crystal & system & functional & remark & result \\
\hline
Si(110), with one H on each top Si atom, then modified (added HCl: 2.4 per nm²) & recoil ejection of H from the surface, kick along the outward normal to the H atom, which has 1 H-Si bond to the surface and is outermost, 1.25 nm² cell at 0 K & r2SCAN molecular dynamics & this method missed its lab check on differences between elements' cohesive energies & minimum recoil kinetic energy needed to escape the surface 3.93 eV; recoil-threshold to frozen-atom-removal energy ratio 1.05 \\
hexagonal MoTe2 & Ru_i defect & DD-RSH-CAM & a lower state may be missing; unreliable, as a larger cell changes the relaxation energy greatly; this method missed its lab check on levels & Franck–Condon shift for hole capture at charge -1 0.34 eV; ⟨ħω⟩ (h⁺ capture, initial q = -1) 22 meV \\
SiH(CH3)3* → SiH(CH3)2* + CH3* on Ir(111) precovered with 7.8 Si atoms/nm² & supercell area of 1.03 nm² & RPBE//rev-vdW-DF2 & - & apparent activation energy relative to the gas-phase reactant 1.65 eV; transition-state destabilisation relative to the clean surface, both energies referenced to the gas (positive = less stable) -0.06 eV \\
4H-SiC & B_Si–C_Si, 4H polytype, charge 0, spin 1/2, on the quasi-cubic site of Si and the quasi-cubic site of Si, about C1 symmetry, nucleus: Si with 4 C at 1.88 to 1.92 Å, 4.31 Å from the atom with the most spin & DD-PBE0 on HSE06 geometries & the isotropic part lacks core polarization & Si-29 contact hyperfine constant -16.4 MHz; anisotropic HF interaction constant b for ²⁹Si (defined by A∥ = a + 2b) -2.60 MHz \\
rutile TiO2 & Pt_Ti defect, total spin moment of 2 μB in the +2 charge state and 1 μB in the +1 charge state & HSE06 & the spin is unsure; depends on the cell's size; the host also self-traps holes; such barriers missed their lab check, and real ones can be far lower & ΔE_b for hole capture, q = +1 (classical, from potential energy curves along the configuration coordinate) 0.02 eV; hole capture barrier from Marcus theory (initial charge state +1) 0.03 eV \\
amorphous In2O3 & O atom (bonded to 3 In at 2.04 to 2.20 Å), defect-free, quenched sample 6 & LAK on r2SCAN geometries & such values missed their lab check; a learned potential made the glass & ¹⁷O NMR quadrupolar coupling parameter C_Q 4.21 MHz \\
MgAl2O4 (amorphous) & one Kr atom, saddle-point configuration at one amorphous cell's bottleneck, nearest atom 0.8 Å from the bottleneck center in the gas-free matrix, minimum penetrant–matrix distance Kr–Al 2.43 Å & r2SCAN+rVV10 & a learned potential made the glass; bonds of the glass change; a lower path may be missing & highest harmonic normal-mode frequency of the gas species with the glass network fixed 220 cm-1; 2nd highest harmonic vibrational wavenumber of the guest in the rigid glass 180 cm-1 \\
gas-phase reaction CH3CH2N(CH3)CH3 → HN(CH3)2 + C2H4 & - & ωB97M(2)//PBE0-D3(BJ) & the same calculation in ωB97M-V missed its lab check on main-group barriers & transition-state enthalpy relative to reactants at 298 K, one step 269.3 kJ/mol \\
GaN(10-10) + 2.0 F/nm² (adsorbed on the bare surface) & reaction HF(g) → F(surface) + 1/2 H2(g), 0.99 nm² supercell & rev-vdW-DF2//r2SCAN+rVV10 & not checked against measurements & ΔE_r averaged over coverage from 0 to this value -0.08 eV \\
pristine bixbyite-type Y2O3(111) & C atom (in C5H7O2; bonded to H and 2 C) of reacted acetylacetone (enol) (split into C5H7O2 (on Y) and H (on O)), surface concentration Γ = 0.52 nm⁻² & r2SCAN ΔSCF on r2SCAN+rVV10 geometries & its lab check passed, but had no case like this; other products may be lower & C 1s core ionization energy (relative to the vacuum level of the surface with no adsorbate, calibrated using one experimental peak) 289.38 eV \\
the gas-phase ligand exchange Ru(MeCp)2 + Al(CH3)3 → Ru(MeCp)(CH3) + Al(MeCp)(CH3)2 & - & r2SCAN-D4//ωB97X-D3(BJ) & not checked against measurements; one step's saddle wasn't found in DFT & ΔH_TS (298 K, singlet, step 1 of 2, vs. separated reactants) 125.7 kJ/mol \\
gaseous Te(SiMe3)F & name: fluoro(trimethylsilyl)tellurium & binary-encounter-Bethe (BEB) theory on G0W0 levels//ωB97X-D3(BJ) & not checked against measurements & total electron-impact ionization cross section at 70 eV 19.1 Å²; total electron-impact ionization cross section at 100 eV 18.3 Å²; total electron-impact ionization cross section at 200 eV 14.2 Å²; total electron-impact ionization cross section at 500 eV 8.22 Å²; total electron-impact ionization cross section at 1000 eV 4.95 Å² \\